[PBEsol] AlW5Ta6 (space group Immm): E_f = -0.1 eV/atom
[SCAN+rVV10] SnPdSe4 (space group C2/m), initial structure: P-1: E_f = -0.3 eV/atom
[HSE06+D3(BJ)] C8H6N2O2Se4 (space group P-1) (remark: doubtful: it includes the strain energy of another functional's geometry): E_f = -0.1 eV/atom
[HSE06] Tl3Ag5 (space group C2/m) (remark: doubtful: the cells may differ in a second way, such as a distortion that only some of them made, so their differences needn't come from the stated change): E_f = 0.1 eV/atom
[r²SCAN] Mo2Ta2WC5 (space group R3m): E_f = -0.2 eV/atom
[LDA] Ga2Al4FeSc2 (space group I4/mmm): E_f = -0.5 eV/atom
[PBEsol] ordered ZnGeP0.5As1.5 (space group Amm2): E_f = -0.1 eV/atom
[PBEsol] SnIrMnHf (space group F-43m): E_f = -0.4 eV/atom
[PBEsol] K8AgAuBr6 (space group Immm): E_f = -1.4 eV/atom
[PBEsol] Sn4CoFe (space group I422): E_f = -0.1 eV/atom
[LDA] Ga4Cu3PdY2 (space group P-4m2) (remark: doubtful: it includes the strain energy of another functional's geometry): E_f = -0.6 eV/atom
[r²SCAN] ordered CdS0.4Se0.2Te0.4 (space group Cm): E_f = -0.7 eV/atom
[r²SCAN] In2Au5Ag (space group Pmm2): E_f = -0.1 eV/atom
[PET-OMat-S+D3(BJ) (machine-learned potential)] PtSn2HfSe8 (space group P2/m): E_f = -0.6 eV/atom
[HSE06] Cu3Pd5 (space group C2/m): E_f = -0.1 eV/atom
[r²SCAN-L] YPd2Pb2 (space group I4/mmm): E_f = -0.3 eV/atom